Calculated properties

With r2SCAN+U, we obtain for Ac2K3O6Pu (space group C2/m, monoclinic) a heat of formation of -2.82 eV per atom.
With DFT (r2SCAN), we obtain for F6InK3 (space group P21/c, monoclinic) a heat of formation of -3.00 eV per atom.
Calculations on AsPd6Zn5 (space group Immm, orthorhombic) with DFT (r2SCAN) yield a heat of formation of -0.49 eV per atom.
Calculations on C7H5ON (space group P-1, triclinic) with r2SCAN+rVV10 yield a heat of formation of -0.08 eV per atom.
Calculations on CaNi5 (space group Imma) with DFT (r2SCAN) yield a heat of formation of -0.08 eV per atom.
Calculations on C9H11MnN9O2 (space group C2/c) with r2SCAN+rVV10 yield a heat of formation of -0.03 eV per atom.
With DFT (r2SCAN), we obtain for CoSn2Y3 (space group Pnma, orthorhombic) a heat of formation of -0.66 eV per atom.
Calculations on GeLa5Pd2 (space group I4/mcm, tetragonal) with DFT (r2SCAN) yield a heat of formation of -0.68 eV per atom.